Simulation summary

[DFT (r2SCAN)] LiSe2V [P6_3/mmc, no. 194]: density = 5.01 g/cm³, cohesive energy = 3.94 eV/atom